crystal, symmetry, case, theory, result
Ag2HgSnS2Se2, P1, "ordering with P1 symmetry, 50% of pairs unlike", r²SCAN, density of states within about 0.4 eV of the Fermi level 0.144 states/eV per atom; energy relative to the C2 order 47.46 meV/atom
Sn6GeC5, P3m1, -, TASK, density of states within about 0.4 eV of the Fermi level 0.260 states/eV per atom
NbMnNi2, I4/mmm, "spiral magnetic structure, 120° turn angle", rVV10, density of states within about 0.4 eV of the Fermi level 1.009 states/eV per atom; largest spin moment on one atom 2.001 μB; energy relative to the parallel start 126.1 meV per Mn atom
D024 TiPt3, P6_3/mmc, "ε_biax = +1.5% in the (10-10) plane, all other strains zero", GGA-PBEsol, "density of states within about 0.4 eV of the Fermi level 0.562 states/eV per atom; energy relative to the unstrained cell 11.45 meV/atom; mean in-plane stress, positive in tension 8.401 GPa"